formula & symmetry & system & method & remark & result \\
\hline
CdSnWO$_6$ & P4$_2$nm & - & r2SCAN & - & lattice parameter a 4.840 Å; c 9.520 Å \\
Zr$_7$C$_2$N$_5$ & C2/m & neutral H at an interstitial site (H$_{i}$), 42-atom supercell & r2SCAN & - & largest atomic shift in the host crystal 0.122 Å \\
YZr$_2$Zn$_9$ & C2/m & Sc at the Zr position (ScZr), sublattice concentration 1/6 & optPBE-vdW & - & density of electronic states g(E) within roughly 0.4 eV on either side of the Fermi level 0.677 states/eV per atom \\
Ga$_4$Al$_3$P$_2$As$_5$ & Cm & neutral As vacancy (VAs) (site 5 of 5), 42 atoms per supercell, pure elements as reference & PBEsol & - & E$_{form}$ 3.75 eV \\
Sc$_3$Cu$_4$Si$_2$ & P$\bar{6}$2m & - & PBEsol & - & density of electronic states g(E) within roughly 0.2 eV on either side of the Fermi level 0.559 states/eV per atom; modulus of rigidity (Hill average) 67.77 GPa; Hill-averaged Young's modulus 171.5 GPa; C11 196.4 GPa; C12 66.21 GPa; C13 96.51 GPa \\
L12 Pd$_3$Sn & - & - & optB86b-vdW & - & calculated energy gap between occupied and unoccupied states 0.000 eV \\
ZrMnGe$_2$ & P4/nmm & - & PET-OMat-S (machine-learned potential) & without LO-TO splitting & highest Γ-point phonon frequency 280 cm⁻¹ \\
BaNiSi & P4/nmm & (101)-oriented surface, slab thickness = 11.1 Å & r2SCAN & - & density of electronic states g(E) within roughly 0.2 eV on either side of the Fermi level 0.692 states/eV per atom \\
VSe2 & - & sheet & PBEsol & doubtful: the moment doesn't fit the electron count, so bands are partly filled on this k-mesh & maximum site-projected spin moment 0.882 Bohr magnetons \\
La$_2$Au$_6$Al & P$\bar{3}$m1 & (11$\bar{2}$0)-oriented surface, slab thickness = 6.3 Å & PBEsol & - & specific surface energy 1.05 J/m^2 \\
VRuCoGa & P4mm & (110) surface, 6.3 Å film & PBEsol & - & WF 4.92 eV \\
WO$_2$Cl$_2$ & Cc & two-dimensional crystal, number of layers: 3 & r2SCAN+rVV10 & - & avg. NN distance r$_{NN}$ 1.973 Å; vertical distance between the top and bottom atoms 18.51 Å; average interlayer spacing 6.991 Å \\
PuOF & P4/nmm & (100) surface, 9.8 Å film & r2SCAN & doubtful: it includes the strain energy of another functional's geometry & specific surface energy 0.62 J/m^2 \\
FeNbF$_6$ & Fm$\bar{3}$m & - & r2SCAN & - & lattice parameter a 7.994 Å \\
Al3As2Sb & Pm & neutral Sb-on-As antisite (site 3 of 4), 48-atom cell, from the pure elements & r2SCAN & - & E$_{form}$ 0.73 eV \\
GaAl$_6$P$_2$As$_5$ & R3m & neutral As vacancy (VAs) (site 1 of 5), 42-atom supercell & HSE06 & - & calculated energy gap between occupied and unoccupied states 0.000 eV \\
Y$_7$Au$_2$Te$_2$ & Imm2 & neutral Te vacancy (VTe) (8-fold site), 33-atom supercell & r2SCAN & - & density of electronic states g(E) within roughly 0.4 eV on either side of the Fermi level 0.895 states/eV per atom \\
InWO4F & C2/m & neutral W vacancy, 42-atom cell & PBEsol & doubtful: this method may have relaxed the cell to another structure than the given one & maximum site-projected spin moment 1.395 Bohr magnetons \\
CoNi$_2$Al$_3$ & P4/mmm & neutral Ni vacancy (VNi) (site 1 of 3), 48-atom supercell & PBEsol & doubtful & total magnetic moment per cell 1.616 Bohr magnetons \\
defect chalcopyrite MnGa$_2$Se$_4$ & - & Al at the Mn position (AlMn), sublattice concentration 1/5 & HSE06 & doubtful: the run may have ended in a false, metastable or unconverged electronic or spin state & total magnetic moment per cell 19 Bohr magnetons \\
Ti$_3$Zn$_2$N & P4$_1$32 & (001)-oriented surface, slab thickness = 10.1 Å & PBEsol & - & WF 3.77 eV \\
CsCl-type RuSi & - & Pd at the Ru position (PdRu), sublattice concentration 1/16 & r2SCAN & - & density of electronic states g(E) within roughly 0.4 eV on either side of the Fermi level 0.280 states/eV per atom \\
ZrMoN$_2$ & Pnma & - & PET-MAD-S 1.6 (machine-learned potential) & - & modulus of rigidity (Hill average) 158.7 GPa; Hill-averaged Young's modulus 395.2 GPa; Voigt-Reuss-Hill Poisson ratio ν$_{VRH}$ 0.246; polycrystalline longitudinal sound velocity 7.621 km/s; transverse elastic wave velocity in the polycrystal 4.426 km/s; Debye temperature from elastic constants 656.8 K \\
Co$_3$Al$_3$Si$_4$ & Im$\bar{3}$m & Zn at the Al position (ZnAl), sublattice concentration 1/12 & HSE06 & - & density of electronic states g(E) within roughly 0.4 eV on either side of the Fermi level 0.211 states/eV per atom \\
Cu$_2$InAlTe$_4$ & I$\bar{4}$2m & - & optPBE-vdW & - & hole effective mass (harmonic mean over directions) 0.142 mₑ \\
ScGe & C2/c & Sn at the Ge position (SnGe), sublattice concentration 1/14 & SOGGA & doubtful: it includes the strain energy of another functional's geometry & substitution energy E$_{sub}$ 0.69 eV \\
MgCd$_2$STe$_2$ & Cm & (010)-oriented surface, slab thickness = 8.8 Å & r2SCAN & - & electron affinity 3.61 eV \\
Rb$_4$Au$_2$O & C2/m & - & mBEEF & - & hole effective mass (harmonic mean over directions) 7.659 mₑ \\
Ti4N & Pm-3m & - & HSE06 & - & Voigt-Reuss-Hill Poisson ratio ν$_{VRH}$ 0.270; polycrystalline longitudinal sound velocity 7.936 km/s; transverse elastic wave velocity in the polycrystal 4.458 km/s; Debye temperature from elastic constants 609.5 K \\
Sr$_2$Pd$_4$As$_3$ & I$\bar{4}$m2 & - & PET-OMAD-S (machine-learned potential) & - & atomic volume 20.3 A^3/atom \\
Au2BrI & P42cm & sheet, 1 layer & r2SCAN & doubtful & electron affinity 2.93 eV \\
Mn$_2$RhGa & F$\bar{4}$3m & - & N12 & not the ground state & density of electronic states g(E) within roughly 0.4 eV on either side of the Fermi level 1.343 states/eV per atom; spin polarization ratio near the Fermi energy -10.07 %; maximum site-projected spin moment 2.818 Bohr magnetons \\